HSE06 gives CuCrSnS3 [Pnma] a calculated smallest direct band-gap energy Eg,dir of 1.44 eV.
MPB, on r2SCAN with the gap of HSE06 gives CdI2-type SiS₂ a minimum center-to-center spacing of two waveguides at a wavelength of 1550 nm of 1432 nm.
derived from displacements and Berry phases for the dielectric response (r2SCAN+U) predicts that gadolinium iron oxide (GdFeO₃) [R3c, rhombohedral] has an average frequency ω_avg of the polar lattice vibrations of 206 cm⁻¹.
Measurements on ZrO2 (monoclinic, P21/c) find a mean surface energy of 1.9 J/m² (surface enthalpy, derived from experimental data). r2SCAN predicts that monoclinic ZrO₂(111) [P2₁/c, monoclinic] has a surface energy γ of 1.35 J/m^2.
HSE06 gives RhGeTe [Pbca] a calculated electronic band gap of 0.66 eV.
r2SCAN+rVV10 predicts that KAsS₂ [R-3, rhombohedral] has an average volume per atom of 27.4 Å³/atom.
r2SCAN gives FeSi-type PdGa(110) a work function of 4.71 eV.
the bands' velocities (r2SCAN, with PBEsol's spin-orbit correction) predicts that lanthanum tin oxide (La₂SnO) [P4/nmm, tetragonal] (spin-orbit: if heavy) has an unscreened plasma frequency (r2SCAN, spin-orbit corrected where applicable) of 1.81 eV.